the study of a molecule's splitting in DFT (r2SCAN, on a path from the gas that only a learned potential relaxed) gives the (100) surface of Ga3RhO6 [P2_1/m] (remark: on (100)) a dissociative adsorption barrier of gas-phase H2O with the functional used in this calculation of 0.00 eV.